With r2SCAN, we obtain for Pb₃WO₆ (C2/m) an atomic volume of 15.5 Å^3/atom.
With SOGGA11-X, we obtain for MnHgCl₂ (C2/m) (+0.8% biaxial strain in the (010) plane) a net magnetic moment μ of 0.00 μ_B/atom.
With r2SCAN, we obtain for CoIr₇ (Fm-3m) a crystallographic density D_x of 20.91 g/cm³, a mean nearest-neighbor separation of 2.702 angstrom, a cell length a of 7.641 angstrom and an avg. NN distance at the Co site (12 neighbors) of 2.702 angstrom.
With PBEsol, we obtain for KBrCl2 (R-3m) a lowest zone-center optical phonon frequency (negative if imaginary) of 53.95 cm^-1, an orientationally averaged electronic relative permittivity ε_r,∞ of 3.435, a mean long-wavelength refractive index of 1.853 and a birefringence n_∥ − n_⊥ relative to the optic axis of 0.619.
Calculations on Cu2In4SbAsTe4 (C222) with r²SCAN0 yield a calculated energy band gap of 1.48 eV.
Calculations on ordered Ir₃Si₀.₅Ge₀.₅ (I-42m) (+0.75% uniaxial strain along [001]) with HSE06 yield a density of states within about 0.2 eV of the Fermi energy of 0.430 states/eV per atom, a strain energy of 1.029 meV/atom and a uniaxial stress (tension positive) of 3.129 GPa.
Calculations on BaSrZnP₂ (Cmc2₁) with HSE06 yield a cell length a of 4.298 angstrom, a cell parameter along the b axis of 16.71 angstrom, a lattice constant c of 7.504 angstrom, a crystallographic density D_x of 4.341 g/cm³ and a mean nearest-neighbor separation of 2.747 angstrom.
Calculations on Si₆Sn₂CGe₃ (Fmm2) with GFN1-xTB (tight binding) yield a B_0 of 80 GPa.
With HSE06, we obtain for ZrAgGe₂ (P4/nmm) (remark: without LO-TO splitting) a highest optical phonon frequency at Γ of 224 cm^-1.
With PBEsol, we obtain for Mg2IrCu3 (R-3m) a C33 of 238.9 GPa, a C44 of 45.88 GPa, an intraband plasma frequency ω_p (isotropic average) of 4.602 eV, an intraband plasma frequency ω_p (E ∥ ab) of 4.760 eV, a Drude ħω_p (c-axis component) of 4.269 eV and a ρ_0λ averaged over transport directions of 12.19 10⁻¹⁶ Ω m².
Calculations on W₂IrRh (Cmmm) with PBEsol yield a density of states within about 0.2 eV of the Fermi energy of 0.481 states/eV per atom, a mean magnitude of the group velocity on the Fermi surface of 6.763 10⁵ m/s, a Hill shear modulus of 189.7 GPa, a Young's modulus (Voigt–Reuss–Hill average) of 481.2 GPa, a Poisson's ratio ν_H in the Hill approximation of 0.268 and a polycrystalline longitudinal elastic wave velocity v_l of 5.640 km s⁻¹.
Calculations on Al4S4BrClI2 (P1) with HSE06+D3(BJ) (remark: doubtful) yield a hole effective mass m_h* harmonically averaged over directions of 0.673 m_e.